First-principles data

According to optB88-vdW, Te at the S position in Ta5AuS [F-43m] (site fraction 1/4) has a density of states within about 0.4 eV of the Fermi level of 0.596 states/eV per atom.
According to DFT (PBE), Cd at the In position in InGaBi2 [R-3m] (site fraction 1/7) (remark: doubtful) has a lattice constant c of 22.22 Å.
When VSi2 (P6222) is measured, the work function is 3.2 eV (298 K). At the DFT (PBEsol) level, the (0001) surface of C40 VSi2 [P6222] (10.6 Å film) shows a work function of 4.2 eV.
At the vdW-DF-cx level, a neutral O interstitial in Ta [Im-3m] (32-atom cell) shows a density of states within about 0.4 eV of the Fermi level of 1.133 states/eV per atom.
According to PBE+D3(BJ), a two-dimensional structure of HfSTe [P3m1] (1-layer slab) has a cleavage energy of 0.4 J/m².
According to DFT (PBE), a MgMnS2(0 1 0) slab [Cm] (7.3-Å-thick slab) (remark: not the ground state) has an ionization potential of 5.1 eV.
According to DFT (PBEsol), the (001) surface of FeB-type MnB [Pnma] (4.1 Å film) (remark: doubtful) has a density of states within about 0.2 eV of the Fermi level of 0.427 states/eV per atom, a spin polarisation near the Fermi level of 40.92 % and a largest spin moment on one atom of 2.527 μB.
At the DFT (PBEsol) level, PtAu [R-3m] shows a volume of 16 Å³ per atom.
According to DFT (PBEsol), InGaN2 [Cm] has a lattice constant a of 12.33 Å, a lattice constant b of 3.347 Å, a lattice constant c of 5.840 Å, a density of 6.622 g/cm³, a mean distance to the nearest neighbour of 1.999 Å and a β of the conventional cell of 117.8 °.
According to PBE+D3(BJ), a two-dimensional structure of alpha-titanium nitride iodide [Pmmn] (2 layers thick) has a work function of 5.3 eV.
According to DFT (PBE), a film with its surfaces parallel to the (111) planes of nickel diarsenide (NiAs2) (approximately 10 Å thick, with Bi on the outermost As sites) has a mean distance to the nearest neighbour of 2.550 Å, a height between the outermost atoms of 9.448 Å and a distance from a replaced site to the nearest atom of the rest of the film of 2.787 Å.
At the DFT (PBE) level, the (111) surface of Ir2P [Fm-3m] (9.7 Å film) shows a density of states within about 0.2 eV of the Fermi level of 0.345 states/eV per atom.
According to DFT (PBEsol), Mn3FeCo4B4 [Amm2] has a density of states within about 0.4 eV of the Fermi level of 0.849 states/eV per atom, a spin polarisation near the Fermi level of -6.35 %, a largest spin moment on one atom of 1.396 μB and an energy of mixing from FeCoB and MnCoB in the Fmmm structure of -4.300 meV/atom.
At the DFT (PBE) level, neutral antisite Ni on the Mg sublattice in CaMgNi4 [F-43m] (24-atom supercell, referenced to the pure elements) (remark: doubtful: it includes the strain energy of another functional's geometry) shows a defect formation energy of 1.2 eV.
At the DFT (PBE) level, HfGeSi2O8 [Pmmm] shows a mean electronic relative permittivity of 4.252 and a long-wavelength refractive index (mean over directions) of 2.062.
According to DFT (PBEsol), Hf2Al3 [Fdd2] has a density of states within about 0.2 eV of the Fermi level of 0.506 states/eV per atom.